DD-r2SCAN predicts that interstitial O in monoclinic ZrO2 (space group P21/c) (in its lowest form at each charge) (remark: not checked against measurements) has a minimum eigenvalue of the elastic dipole tensor P(q = -2), electron chemical potential at the VBM (positive for a defect that expands the host) of -0.6 eV, an intermediate principal double-force moment of the defect (elastic dipole, positive = expansive), charge -2, Fermi level at the top of the valence band of 0.3 eV and a P1 in the -2 charge state for EF = Ev (elastic dipole principal values ordered P1 ≥ P2 ≥ P3, positive for dilatation of the crystal) of 11.4 eV.

harmonic transition-state theory on rev-vdW-DF2 gives CH₂CNHCH₂* → CH₂CNHCH* + H* on Rh(111) (remark: this method missed its lab check on barriers) a log₁₀ of the forward rate constant kf (s⁻¹) at 200 °C of 7.6, a log₁₀ of the forward rate constant kf (s⁻¹) at 300 °C of 8.6, a log₁₀ of the forward rate constant kf (s⁻¹) at 400 °C of 9.4 and a 300 °C reverse rate constant per site at unit coverages, log10(k/s⁻¹) of 7.5.

r²SCAN gives slip by 1/2[1-10] on (110) in MgO (space group Fm-3m) a slip vector magnitude of 2.973 Å.

r2SCAN+rVV10 predicts that wurtzite AlN with Gd on 25% of the cation sites (stress-free, one quasi-random Al36Gd12N48 cell) has a cell volume per cation of 24.17 Å^3, a c/a ratio of 1.572 and a u_avg (wurtzite internal parameter) of 0.3877.

RPBE gives the C49 ZrSi2(001) / 4 atomic planes of hcp Ru(0001) / C49 ZrSi2(001) junction (bottom/middle/top, surface cell ratio 4:17:4, ε_max = 2.5%, in-plane rotation of close-packed rows between adjacent crystals 10° (lower interface), 10° (upper interface)) (remark: the same calculation in r2SCAN missed its lab check; an idealized interface) a Dupré work of adhesion WA between Ru and the ZrSi₂ on top of it of 3.01 J/m^2.

r2SCAN+rVV10 predicts that rutile TiO₂ with 2 Ti replaced by Al and 1 oxygen vacancy in a supercell of 8 formula units (lowest-energy configuration found, (110) film under +1% biaxial strain, space group Cm, ideal rutile axes with a ≤ b) (remark: not checked against measurements) has a unit-cell edge length a of 4.543 Å, a lattice constant b of 4.543 Å, a lattice parameter c of 2.984 Å, a cell volume per formula unit of 30.78 Å^3 and a maximum deviation of the cell angles from 90° of 0.8 deg.

r2SCAN+rVV10 predicts that a neutral Sb atom on Si's site in clean Si(111)-2×2 with adatoms (1.54 nm² cell) has a mean length of the Sb atom's bonds to the host (in an adatom's place) of 2.77 Å, a mean length of the Sb atom's bonds to the host (in the top atomic layer (a site that bears an adatom)) of 2.68 Å, a mean length of the Sb atom's bonds to the host (in the top atomic layer (a threefold site)) of 2.58 Å, a mean Sb–host bond length with Sb one atomic layer below the topmost layer of 2.60 Å, an average bond distance ⟨r⟩ to the surrounding host atoms for Sb in the third atomic plane of 2.59 Å and an average Sb–host bond length for Sb in the sixth atomic layer of 2.56 Å.

HSE06 ΔSCF on r2SCAN geometries predicts that a Ga atom (neighbours O at 1.83, 1.85, 1.88 and 1.88 Å; nearest metal Ga at 2.87 Å; 2.8 Å from the defect) at interstitial H (charge +1; as a hydroxyl; nearest metals Ga at 2.4 Å, In at 2.7 Å, Ga at 2.8 Å, Ga at 3.0 Å and In at 3.2 Å) in a-In-Ga-O (cation ratio In:Ga = 2:1) (remark: not checked against measurements; a learned potential made the glass; without the cell's charged background, about 0.2 eV higher per unit of positive charge) has a gallium 2p core-level binding energy minus its mean value in the film without defects of 0.13 eV.

rev-vdW-DF2 predicts that the reaction Al(CH3CH(CH2)CH3)(dmap)* → Al(dmap)* + CH3CH(CH2)CH3* on Al/Ni-terminated NiAl(110) (dmap: 1-dimethylamino-2-propoxide) (remark: this method puts whole depositions too far uphill) has a reaction energy with each species adsorbed separately of 0.88 eV.

optB88-vdW//rev-vdW-DF2 gives Mo(321) with adsorbed CHNH₂ (remark: the same calculation in rev-vdW-DF2 missed its lab check) a formation energy taking CH₄(g), NH₃(g) and H₂(g) as reference states of 0.37 eV.

HSE06 + transition-state theory with r2SCAN prefactors gives interstitial H in amorphous In-Ga-O with an In/Ga atomic ratio of 3/1 (number of atoms: 180, sample index: 7) (remark: a learned potential made the glass; the activation energy is too high, to judge by measurements) a defect diffusivity at 100 °C in charge state +1, as log10(D in cm²/s) of -17.0, a defect diffusivity at 200 °C in charge state +1, as log10(D in cm²/s) of -13.6, a defect diffusivity at 300 °C in charge state +1, as log10(D in cm²/s) of -11.4 and a defect diffusivity at 400 °C in charge state +1, as log10(D in cm²/s) of -9.9.

r2SCAN+rVV10 on rescaled rev-vdW-DF2 geometries gives Sb in place of one Ni atom in the top plane of the Ni-terminated δ-Ni2Si(100) surface (axes b < a < c) (remark: the same calculation in rev-vdW-DF2 missed its lab check on pure metals; reference state: run without spin, though it may be magnetic) an energy of segregation from the corresponding site 4.4 Å deep to this site (negative if favorable) of -4.63 eV.